First-principles data

germanium(111)–nickel arsenide interface / r2SCAN / interface energy E_int: 0.66 J/m²
ZrGe2 on Ga2AsP(110) / r2SCAN / interface energy E_int: 0.57 J/m²
NbAu2 on AlGaSb2(110) / r2SCAN / interface energy E_int: 0.75 J/m²
silicon(110)–cobalt monosilicide interface, with Y segregated at the interface / r2SCAN / interface energy E_int: 0.84 J/m²
silicon(110)–nickel monosilicide interface, with Mg segregated at the interface / r2SCAN / interface energy E_int: 1.15 J/m²
silicon(111)–iridium monosilicide interface, with Ti segregated at the interface / r2SCAN / interface energy E_int: 0.19 J/m²
3C-SiC(100)–V₃Rh interface / r2SCAN / interface energy E_int: 1.87 J/m²
6H-SiC(0001)–HfNi₂Si₂ interface / r2SCAN / interface energy E_int: 1.37 J/m²
aluminum nitride (0001)–LaRh₂ interface / r2SCAN / interface energy E_int: 1.74 J/m²
La on α-Ga2O3(0001) / r2SCAN / interface energy E_int: -7.50 J/m²
InGaP₂(110)–platinum digermanide interface / r2SCAN / interface energy E_int: 0.52 J/m²
zinc telluride (001)–TiPt₃ interface / r2SCAN / interface energy E_int: 1.05 J/m²